Calculated properties

trigonal Mg$_3$Sb$_2$
functional: GW (G0W0@PBEsol)
computed VBM–CBM gap: 0.56 eV
observed: band gap = 0.82 eV (0 K)

Ca$_3$ZnF$_8$ (space group Cmmm, orthorhombic)
functional: HSE06@PBE
computed smallest valence-to-conduction band gap at the same k-point: 7.376 eV